MACE-MPA-0 (machine-learned potential) run on trigonal TaMoN2 (P-3m1, no. 164) (remark: without LO-TO splitting) finished: highest-frequency Γ mode without LO–TO splitting = 580 1/cm
DFT-r2SCAN run on Sc4PdCo3 (R-3m) finished: electronic density of states near the Fermi level (within about 0.2 eV) = 0.664 states/eV per atom
LDA+U run on tetragonal SrCrF4 (I4/mcm, no. 140), FM state finished: net magnetic moment μ = 0.67 μB per atom
HSE12s run on tetragonal La2Ru3CoIn4 (P-4m2, no. 115) finished: mean atomic volume = 22.0 Å³/atom
MS0 run on trigonal HfZr3P4 (P-3m1, no. 164) (remark: doubtful: it includes the strain energy of another functional's geometry) finished: formation energy from the elements = -1.40 eV/atom
DFT-r2SCAN run on tetragonal Pt5PbGe (P4/mmm, no. 123) finished: elastic constant C33 = 260.1 GPa, elastic constant C44 = 55.65 GPa, νH = 0.360, longitudinal sound velocity vl (polycrystalline) = 3.939 km s⁻¹, transverse acoustic velocity vT in polycrystalline form = 1.840 km s⁻¹, θD from elastic constants = 240.5 K
DFT (LDA) run on InAlTe2 (I-42d) finished: formation energy from the elements = -0.24 eV/atom
DFT (LDA) run on rhombohedral YPd4Cu2In (R-3m, no. 166) finished: computed Eg = 0.00 eV
DFT-PBEsol run on Mg3WN4 (I-42m) finished: electron effective mass = 0.67 m0
EAM (force field) run on tetragonal Ti2FeCo9 (P4/mmm, no. 123) finished: lowest zone-centre optic mode frequency (negative when imaginary) = 98.31 1/cm
DFT-PBEsol run on tetragonal CoCuAs (P4/nmm, no. 129) finished: lowest zone-centre optic mode frequency (negative when imaginary) = 94.35 1/cm
SOGGA run on cubic SrMg2La (Fm-3m, no. 225) finished: lowest zone-centre optic mode frequency (negative when imaginary) = 110.2 1/cm